Simulation summary

| Formula | Symmetry | System | Theory | Remark | Result | observed |
|---|---|---|---|---|---|---|
| Sr2N | R-3m | - | r²SCAN | - | resistivity times mean free path 37.4 10⁻¹⁶ Ω m²; resistivity times mean free path, along the best axis 26.1 10⁻¹⁶ Ω m²; resistivity times mean free path, along the worst axis 279.6 10⁻¹⁶ Ω m²; spin polarisation of the current, negative for the minority spin 0.00 % | - |
| Au2InTe3 | Cc | - | r2SCAN, for the best-conducting or the mean polarisation | above a zero of ε1 at 1.31 eV that is too damped to count | energy of the lowest plasmon for the best-conducting or the mean polarisation 12.81 eV | - |
| CdInSbTe | R3m | - | HSE06+D3 | - | volume 33.5 Å³/atom | - |
| AgMg2InSe4 | Pmn2_1 | temperature: 300 | Boltzmann equation in r2SCAN+rVV10 | - | mean lattice thermal conductivity at 300 K by the Boltzmann equation in r2SCAN 1.72 W/(m K); lattice thermal conductivity in its worst direction at 300 K by the Boltzmann equation in r2SCAN 1.48 W/(m K); ratio of the best direction's lattice thermal conductivity to the worst's at 300 K by the Boltzmann equation in r2SCAN 1.31; mean width of the phonons, as a share of their frequency, at 300 K by the Boltzmann equation in r2SCAN 2.10 %; share of the lattice thermal conductivity that is tunnelling between modes at 300 K by the Boltzmann equation in r2SCAN 6.00 % | - |
| VMnGa5 (130) surface | Cmmm | - | r²SCAN | - | surface energy 1.29 J/m2 | - |
| NiFeNbO4F2 | Pm | - | r2SCAN+U | - | largest atomic moment 3.93 μB; magnetisation 0.00 T; lead of parallel spins over the best other order -36 meV per magnetic atom | - |
| CoTi3S6 (11-23) surface | R-3 | - | r²SCAN | - | work function 5.09 eV | - |
| Sc2S3 | Fddd | - | r²SCAN | - | formation energy -2.20 eV/atom | formation enthalpy = -1171.5 kJ/mol (298 K) |